Simulation summary

| compound | space group | theory | directional harmonic mean hole mass ⟨1/m_h*⟩⁻¹ [mₑ] | maximum phonon frequency at Γ (simulation cell) [cm-1] |
|---|---|---|---|---|
| LuNbO4 | Cmc21 | r2SCAN | 1.893 | 894.2 |